We ran OFR2 on trigonal B₂Ca₃GePd₉ (P3̄m1, trigonal) and found that its density of states within about 0.4 eV of the Fermi energy is 0.336 states/eV per atom.

When neutral V(F) (next to 3 Mg) in orthorhombic CdF₈Mg₃ (Cmmm, orthorhombic) (24-atom supercell, referenced to the pure elements) is calculated with DFT (r2SCAN) (remark: doubtful: it includes the strain energy of another functional's geometry), the energy of formation is 7.1 eV.

When monoclinic Ag₂W₅(110) (C2/m, monoclinic) (8.7 Å slab) is calculated with HISS, the density of states within about 0.2 eV of the Fermi energy is 0.521 states/eV per atom.

We ran DFT (r2SCAN) on tetragonal Au₄Si₃Sr₂Zn (P4̄m2, tetragonal) and found that its density of states within about 0.4 eV of the Fermi energy is 0.370 states/eV per atom.

When tetragonal nickel monogermanide (P4/nmm, tetragonal) is calculated with DFT (r2SCAN), the enthalpy of formation is -0.1 eV per atom.

When monoclinic BaHfO₆PbZr (Cm, monoclinic) is calculated with hybrid DFT (HSE06), the density is 8.131 g/cm^3, the avg. NN distance r_NN is 2.158 Å, the unit-cell edge length a is 10.18 Å, the unit-cell parameter b is 5.879 Å, the lattice constant c is 5.933 Å and the conventional unit cell angle β is 125.2 degrees.

We ran DFT (PBEsol) on O substituting for N (site 2 of 2) in Hf8Al2C3N3 (P-3m1) (1 in 9) and found that its substitution energy is -0.7 eV.

When tetragonal Ca₂Ga₄SnZn₃ (P4̄m2, tetragonal) is calculated with DFT (PBEsol), the density of states within about 0.4 eV of the Fermi energy is 0.255 states/eV per atom.